Compound; Symmetry; System; Theory; Remark; Result
Rh₂NiAl; P4/mmm, #123; neutral N at an interstitial site, supercell size: 32 atoms; mBEEF; -; density of electronic states g(E) within roughly 0.4 eV on either side of the Fermi level 0.814 states/eV per atom
Cu4Zn3; R-3; Cd substituting for Zn, 1 in 12; DFT-PBEsol; -; density of electronic states g(E) within roughly 0.4 eV on either side of the Fermi level 0.276 states/eV per atom
V5RuGa2; P-4m2; neutral O interstitial, 32-atom cell; DFT-r2SCAN; -; density of electronic states g(E) within roughly 0.4 eV on either side of the Fermi level 0.816 states/eV per atom
VPt₂Ni; F222, #22; -; HISS; -; computed bandgap 0.00 eV
La₈Ge₅Te; I4̄, #82; substitutional Pb impurity at the Ge site (site 1 of 2), 1 of 10 replaced; DFT-r2SCAN; -; "a 9.487 Å; length of lattice vector c 9.440 Å; average distance from the dopant site to its 8 nearest neighbors 3.345 Å; relative change in volume per atom 1.492 %"
(100)-oriented FePtNi₂ surface; I4/mmm, #139; 5.5 Å thick; DFT-PBEsol; -; surface energy γ 2.54 J/m2
(101)-oriented La₂PdGa₁₀ surface; I4/mmm, #139; 8.6 Å thick; DFT-HSE06; doubtful: it includes the strain energy of another functional's geometry; surface energy γ 0.90 J/m2
PbGeP₂O₈; C2/c, #15; substitutional In impurity at the Ge site, 1 of 4 replaced; r²SCAN+rVV10; -; "total magnetic moment per cell 0.993 Bohr magnetons; maximum local spin moment 0.097 Bohr magnetons"